When Sb on Se's site in Zn4SeS3 [P-43m] (an ordered alloy) is calculated with DFT-HSE06, the distance from the Sb atom to its nearest neighbour, S (charge +5) is 2.45 Å, the displacement of the Sb atom from the lattice site (charge +5) is 1.91 Å, the distance from the Sb atom to its nearest neighbour, Zn (charge +1) is 2.61 Å, the displacement of the Sb atom from the lattice site (charge +1) is 0.05 Å, the distance from the Sb atom to its nearest neighbour, Zn (charge 0) is 2.52 Å and the displacement of the Sb atom from the lattice site (charge 0) is 0.05 Å.
When Sb on S's site in wurtzite CdS [P63mc] is calculated with DFT-HSE06, the distance from the Sb atom to its nearest neighbour, S (charge +3) is 2.48 Å, the displacement of the Sb atom from the lattice site (charge +3) is 2.01 Å, the distance from the Sb atom to its nearest neighbour, Cd (charge +1) is 2.78 Å, the displacement of the Sb atom from the lattice site (charge +1) is 0.06 Å, the distance from the Sb atom to its nearest neighbour, Cd (charge 0) is 2.71 Å and the displacement of the Sb atom from the lattice site (charge 0) is 0.06 Å.